- Ni2B (I4/mcm, no. 140): the RPA on formation and cohesion (on PBEsol's orbitals) RPA formation energy -0.23 eV atom⁻¹ [expt.: formation enthalpy -63.8 kJ/mol (tetragonal, 298 K)]
- Mn2BeB5 (Cm, no. 8): DFT-r2SCAN maximum atomic magnetic moment μ_max 0.91 μB, magnetization 0.00 T, magnitude of the spin polarization at the Fermi level 0.0 %, lowest energy among non-FM spin configurations, referenced to FM -58 meV per magnetic atom
- NdTaON2 perovskite: DFT-PBE density 9.36 g/cm³, energy relative to the most stable decomposition products 4 meV atom⁻¹
- Na4SiSe4 (P-42_1c, no. 114): DFT-r2SCAN formation energy per atom -1.13 eV atom⁻¹